We ran MACE-MPA-0 (machine-learned potential) on B11 TiAg (+3% biaxial strain parallel to (001), zero out-of-plane strain) and found that its energy relative to the unstrained cell is 21.30 meV/atom and its mean in-plane stress, positive in tension is 5.877 GPa.

We ran PBEsol on AgAuI2 (I4/mcm) and found that its volume is 26.0 Å³ per atom.